We ran DD-PBE0 on HSE06 geometries on Ti_Hf–O_i in hafnium oxide (Pca21) (charge state +1, total spin 1/2, approximate point group C1) (remark: this charge is never the stable one; the electron may be partly the host's own) and found that its spin population summed over all Hf atoms is 0.00 electrons, its spin population summed over all O atoms is 1.01 electrons and its spin population summed over all Ti atoms is -0.01 electrons.